DFT results

According to r2SCAN+rVV10, CdBiSb (P1) has a R(450 nm) of 74 %, a R(550 nm) of 72 %, a R(633 nm) of 74 % and a R(650 nm) of 75 %.
At the r2SCAN+rVV10 level, Cs2Lu2Sb2S (I4/mmm) shows a R(450 nm) of 33 %, a R(550 nm) of 29 %, a R(633 nm) of 30 % and a R(650 nm) of 31 %.
At the DFT (r2SCAN) level, Ir7Sn4B3 (P6_3/m) shows a R(450 nm) of 43 %, a R(550 nm) of 47 %, a R(633 nm) of 48 % and a R(650 nm) of 50 %.
At the DFT (r2SCAN) level, Rh3Al (P63/mmc) shows a R(450 nm) of 59 %, a R(550 nm) of 68 %, a R(633 nm) of 70 % and a R(650 nm) of 70 %.
According to DFT (r2SCAN), TiTa3Mo4 (P4/mmm) has a R(450 nm) of 50 %, a R(550 nm) of 50 %, a R(633 nm) of 53 % and a R(650 nm) of 54 %.
According to DFT (r2SCAN), Y4Ir4Ga (C2/m) has a R(450 nm) of 50 %, a R(550 nm) of 51 %, a R(633 nm) of 54 % and a R(650 nm) of 55 %.
According to DFT (r2SCAN), Y6SnGe2S3 (C2/m) has a R(450 nm) of 34 %, a R(550 nm) of 37 %, a R(633 nm) of 35 % and a R(650 nm) of 36 %.
According to DFT (r2SCAN), Hf6MoIn5 (Cmmm) has a R(450 nm) of 52 %, a R(550 nm) of 51 %, a R(633 nm) of 53 % and a R(650 nm) of 53 %.
According to DFT (r2SCAN), Mg5Al2 (C2/m) has a R(450 nm) of 88 %, a R(550 nm) of 88 %, a R(633 nm) of 87 % and a R(650 nm) of 87 %.
At the DFT (r2SCAN) level, Zr6PtO (P-1) shows a R(450 nm) of 53 %, a R(550 nm) of 56 %, a R(633 nm) of 56 % and a R(650 nm) of 57 %.
According to DFT (r2SCAN), Mg5PdCu4 (P4/mmm) has a R(450 nm) of 73 %, a R(550 nm) of 79 %, a R(633 nm) of 76 % and a R(650 nm) of 75 %.
According to r2SCAN+rVV10, InHfTe2 (P-3m1) has a R(450 nm) of 32 %, a R(550 nm) of 29 %, a R(633 nm) of 46 % and a R(650 nm) of 48 %.
According to DFT (r2SCAN), Ni6Ga8Si (R-3) has a R(450 nm) of 48 %, a R(550 nm) of 50 %, a R(633 nm) of 49 % and a R(650 nm) of 48 %.
At the DFT (r2SCAN) level, Sc4CoNi2Rh (R-3m) shows a R(450 nm) of 37 %, a R(550 nm) of 40 %, a R(633 nm) of 46 % and a R(650 nm) of 48 %.
According to r2SCAN+rVV10, La3PTe2 (C2/m) has a R(450 nm) of 27 %, a R(550 nm) of 21 %, a R(633 nm) of 14 % and a R(650 nm) of 13 %.
According to DFT (r2SCAN), La3Ni2Al3 (Cmcm) has a R(450 nm) of 56 %, a R(550 nm) of 58 %, a R(633 nm) of 59 % and a R(650 nm) of 59 %.
At the DFT (r2SCAN) level, Ti3Ru4Zn (P4/mmm) shows a R(450 nm) of 60 %, a R(550 nm) of 57 %, a R(633 nm) of 54 % and a R(650 nm) of 54 %.
According to r2SCAN+rVV10, Ni3PtTe8 (C2/m) has a R(450 nm) of 59 %, a R(550 nm) of 67 %, a R(633 nm) of 68 % and a R(650 nm) of 67 %.
According to DFT (r2SCAN), Ti2Pd2Au3 (C2/m) has a R(450 nm) of 52 %, a R(550 nm) of 55 %, a R(633 nm) of 56 % and a R(650 nm) of 56 %.
According to r2SCAN+rVV10, La5P4S (I4/mmm) has a R(450 nm) of 28 %, a R(550 nm) of 30 %, a R(633 nm) of 31 % and a R(650 nm) of 31 %.
At the DFT (r2SCAN) level, LaRuRhSi2 (I-4m2) shows a R(450 nm) of 41 %, a R(550 nm) of 47 %, a R(633 nm) of 48 % and a R(650 nm) of 48 %.
According to DFT (r2SCAN), Sc3Mo (Pnma) has a R(450 nm) of 60 %, a R(550 nm) of 62 %, a R(633 nm) of 59 % and a R(650 nm) of 59 %.
According to DFT (r2SCAN), Y5Ru2In2 (Cmce) has a R(450 nm) of 50 %, a R(550 nm) of 54 %, a R(633 nm) of 58 % and a R(650 nm) of 59 %.
According to DFT (r2SCAN), ZrV6P4 (P-6m2) has a R(450 nm) of 52 %, a R(550 nm) of 55 %, a R(633 nm) of 56 % and a R(650 nm) of 55 %.
According to DFT (r2SCAN), YNi4In (F-43m) has a R(450 nm) of 45 %, a R(550 nm) of 49 %, a R(633 nm) of 57 % and a R(650 nm) of 61 %.
According to DFT (r2SCAN), Zr3TiN4 (R-3m) has a R(450 nm) of 65 %, a R(550 nm) of 86 %, a R(633 nm) of 92 % and a R(650 nm) of 92 %.
At the DFT (r2SCAN) level, YScZr2Sb2 (I4mm) shows a R(450 nm) of 40 %, a R(550 nm) of 42 %, a R(633 nm) of 46 % and a R(650 nm) of 47 %.
At the DFT (r2SCAN) level, Rh5PtGa6 (Immm) shows a R(450 nm) of 46 %, a R(550 nm) of 44 %, a R(633 nm) of 50 % and a R(650 nm) of 51 %.
At the DFT (r2SCAN) level, Ca2MgAu3Ge4 (P-4m2) shows a R(450 nm) of 44 %, a R(550 nm) of 46 %, a R(633 nm) of 50 % and a R(650 nm) of 50 %.
According to r2SCAN+rVV10, TiTe2 (P63mc) has a R(450 nm) of 36 %, a R(550 nm) of 36 %, a R(633 nm) of 30 % and a R(650 nm) of 31 %.
According to DFT (r2SCAN), GaOsO4 (I4_1md) has a R(450 nm) of 18 %, a R(550 nm) of 33 %, a R(633 nm) of 40 % and a R(650 nm) of 40 %.
According to r2SCAN+rVV10, Ca2RhP (R3m) has a R(450 nm) of 44 %, a R(550 nm) of 42 %, a R(633 nm) of 59 % and a R(650 nm) of 61 %.